RPBE//rev-vdW-DF2 gives the reaction 3 Al(CH3)3(g) + NiCl2(g) → NiAl(s) + 2 Al(CH3)2Cl(g) + 5 CH3(g) (remark: this method missed its lab check, putting depositions too far uphill) an E_elec(products) − E_elec(reactants) of 3.81 eV, a ΔrG at 200 °C, pi = 1 bar for every gas of 1.62 eV, a ΔrG at 300 °C, pi = 1 bar for every gas of 1.25 eV and a ΔrG at 400 °C, pi = 1 bar for every gas of 0.88 eV. RPBE ΔSCF on r2SCAN+rVV10 geometries gives a C atom (bonded to 3 H and N; one of 4 alike) of intact adsorbed SiMe2(NMe2)2 on clean RuAl(110) (surface coverage 1.00 nm⁻²) (remark: not checked against measurements; the hole is probably overscreened in this small cell) a work-function-corrected C 1s BE shift (adsorbate-free surface Φ added) relative to C bonded to 3 H and N in gas-phase Me2Si(NMe2)2 of -0.55 eV. ωB97M-V//ωB97X-D3(BJ) predicts that the gas-phase dissociative electron attachment e⁻ + YMeCl2 → YMeCl + Cl⁻ (remark: not checked against measurements) has a thermochemical onset at 0 K of 1.82 eV. a collision-limit estimate on ωB97M(2)//PBE0-D3(BJ) predicts that the gas-phase reaction WF5(SMe) → WF5 + SMe (remark: not checked against measurements) has an upper limit of log10 k∞ (k∞ in s⁻¹) at 200 °C of -6.1, an upper limit of log10 k∞ (k∞ in s⁻¹) at 300 °C of -1.7 and an upper limit of log10 k∞ (k∞ in s⁻¹) at 400 °C of 1.4. DFT (LDA) predicts that polar orthorhombic (Pca21) HfO2 with In on 6.25% of the cation sites and compensating vacancies on 1.56% of the O sites (stress-free, one quasi-random Hf30In2O63 cell, single domain, axis 1 the long one and 3 along the polarization as counted from fluorite) (remark: not checked against measurements) has an elastic modulus C11 of 409 GPa, an elastic modulus C22 of 405 GPa, an elastic modulus C33 of 403 GPa, an elastic modulus C23 of 141 GPa, an elastic modulus C13 of 135 GPa and an elastic modulus C12 of 168 GPa. DFT-r2SCAN gives Cu diffusing by the vacancy mechanism in molybdenum mononitride (MoN) in Pnma (replacing molybdenum, paired with a molybdenum vacancy, with b < c < a) (remark: a structure wasn't relaxed in its final electronic state) a Bader charge of Cu in the lowest-energy configuration of 0.75 e, a magnetic moment of the copper atom in the minimum-energy configuration of 0.0 μ_B, a defect-induced volume change upon relaxation, lowest-energy state of -4.8 Å^3 and a nearest copper-nitrogen separation in the lowest-energy state of 1.94 angstrom. RPBE on r2SCAN geometries gives P solute atom at an Ru lattice site, coherent TB on (10-11), in ruthenium metal (Ru) in P6₃/mmc (remark: not checked against measurements) a segregation energy E_seg at the fault-plane site with the smaller atomic volume, negative if segregation is favourable of -1.047 eV. r2SCAN+rVV10 gives the band of the Mo-Cl stretch of Cl bonded to Mo (mixed with the motion of the slab's own bonds; one mode per cell) at the reacting site after the step Si-H* + MoCl5 → Si-MoCl4* + HCl on hydrogen-terminated silicon (100)-(2×1) with one hydrogen atom at each end of every dimer (1.2 nm² supercell) (remark: not checked against measurements; this method's intensities are noisy on Si and Ge, and weak ones by twofold or more; the product may have lower forms; less sure, as it couples to atoms that were held) an infrared intensity I⊥ (per cell, field perpendicular to the surface plane) of 0.2 km/mol. B3LYP-D4/C-PCM gives the second transition state in the aqueous oxidation of the Si-Si bond of SiH2(OH)-Si(SiH3)(GeH3)2 (a cluster model of SiGe) by HO2⁻ (3 further explicit waters, etchant at 1 mol/L, multistep oxidation; at this point: Si-O forms, Si-Si breaks, O-O breaks and H transfer) a r(Si–Si_leaving) of 2.500 angstrom and an imaginary frequency magnitude of 443 cm⁻¹. r2SCAN ΔSCF predicts that an O atom (bonded to 3 Hf at 2.04 to 2.16 Å; 3.1 Å from the defect's centre; 4.4 Å into the monoclinic HfO2(010) from the electrode's outer plane) at N on O's site (2.1 Å into the monoclinic HfO2(010) from the electrode's outer plane) in a stack of m-phase HfO₂(010) film between TiN(001) contacts (remark: atoms' shifts narrowly missed their lab check; one small model of the interface; the stack has a lower, rebuilt form; includes a wider rearrangement of the stack; atoms move off their sites; the oxide's binding energies are probably too high) has an O 1s XPS peak position in binding energy (EF = 0, calibrated to one measured peak) of 532.10 eV. ωB97M-V/SMD//B3LYP-D4 predicts that the aqueous Si etch reaction in which HF aided by acetic acid cleaves the Si-Si bond of the model cluster Si(SiH₃)₂(OH)-SiH₃ (explicit solvation by 3 extra waters, 1 molar etchant in preassociated form, associative channel) (remark: this method missed its lab check; the change with temperature is unreliable) has a Δ‡G at 80 °C (greatest increase from the reactants or any preceding local minimum) of 97.6 kJ/mol and a log10 of the Eyring rate constant per bond (s⁻¹) at 80 °C and 1 M preassociated etchant of -1.6. B2GP-PLYP-D3(BJ)//ωB97X-D3(BJ) gives the gas-phase dissociative electron attachment e⁻ + InCl2(Me-amd) → InCl2⁻ + Me-amd (Me-amd: N,N'-dimethylacetamidinato) (remark: not checked against measurements) a thermochemical onset at 0 K of 0.33 eV.